Calculated properties

Compound; System; Method; Remark; s-channel spin population in the atom's projector augmented-wave sphere [electrons]; Spin-up minus spin-down p occupancy of the atom's PAW sphere [electrons]; nd↑ − nd↓ in the atom's PAW sphere [electrons]
low-density amorphous InGaZnO4 (5.24 g/cm³); "In atom (neighbours O at 2.06, 2.13, 2.18, 2.19, 2.26 and 2.46 Å; nearest metal Zn at 2.97 Å; 5.59 Å from the defect) at an O vacancy (charge +1; the missing O was bonded to 2 In and 1 Ga; nearest metals In at 1.9 Å, In at 2.0 Å, Ga at 2.1 Å, Ga at 2.9 Å and In at 3.5 Å)"; HSE06 on r2SCAN geometries; "a learned potential made the glass; this form is never the stable one in HSE06"; 0.003; 0.002; 0.001